Computed values

According to r²SCAN+U, Na2V3O13P2 in Pccn has an effective electron mass in the b direction of 8.0 m_e and an electron effective mass me* along the a direction of 9.4 m_e.